{"formula": "Mn₂RhPt", "sg": "I4/mmm", "xc": "DFT (r2SCAN)", "volume-normalised absorption cross-section of a small spherical particle in water over 400–700 nm [μm²/μm³]": 8.5, "volume-normalised absorption cross-section of a small spherical particle in water over 700–1350 nm [μm²/μm³]": 3.5}
{"formula": "CaLa₂Cu₃", "sg": "P4/mmm", "xc": "DFT (r2SCAN)", "volume-normalised absorption cross-section of a small spherical particle in water over 400–700 nm [μm²/μm³]": 25, "volume-normalised absorption cross-section of a small spherical particle in water over 700–1350 nm [μm²/μm³]": 7.4}
{"formula": "LaAg5", "sg": "P6/mmm", "xc": "DFT (r2SCAN)", "volume-normalised absorption cross-section of a small spherical particle in water over 400–700 nm [μm²/μm³]": 35, "volume-normalised absorption cross-section of a small spherical particle in water over 700–1350 nm [μm²/μm³]": 4.9}
{"formula": "AgAu", "sg": "Pmma", "xc": "DFT (r2SCAN)", "volume-normalised absorption cross-section of a small spherical particle in water over 400–700 nm [μm²/μm³]": 35, "volume-normalised absorption cross-section of a small spherical particle in water over 700–1350 nm [μm²/μm³]": 1.1}
{"formula": "MgNbZn₆", "sg": "P4/mmm", "xc": "DFT (r2SCAN)", "volume-normalised absorption cross-section of a small spherical particle in water over 400–700 nm [μm²/μm³]": 10, "volume-normalised absorption cross-section of a small spherical particle in water over 700–1350 nm [μm²/μm³]": 4.4}
{"formula": "Sc6PtSe2", "sg": "P-62m", "xc": "DFT (r2SCAN)", "volume-normalised absorption cross-section of a small spherical particle in water over 400–700 nm [μm²/μm³]": 21, "volume-normalised absorption cross-section of a small spherical particle in water over 700–1350 nm [μm²/μm³]": 4.8}
{"formula": "FePdAu₂", "sg": "P4/mmm", "xc": "DFT (r2SCAN)", "volume-normalised absorption cross-section of a small spherical particle in water over 400–700 nm [μm²/μm³]": 16, "volume-normalised absorption cross-section of a small spherical particle in water over 700–1350 nm [μm²/μm³]": 4.4}
{"formula": "Sc₂RuZnC", "sg": "P4/mmm", "xc": "DFT (r2SCAN)", "volume-normalised absorption cross-section of a small spherical particle in water over 400–700 nm [μm²/μm³]": 16, "volume-normalised absorption cross-section of a small spherical particle in water over 700–1350 nm [μm²/μm³]": 4.6}